Computed values

- Hf2MoB2 (Cmmm): r2SCAN mass per unit volume 11.79 g cm⁻³, formation energy with respect to competing phases 77 meV per atom, cohesive energy per atom 6.76 eV/atom, density of states at the Fermi level 0.62 per eV per atom